compound, space group, method, remark, hole effective mass m_h* harmonically averaged over directions [m0]
trigonal GaAl5N4P2, P31m, DFT (LDA), -, 0.585
cubic SiGeC4N8, P-43m, WC, doubtful, 1.058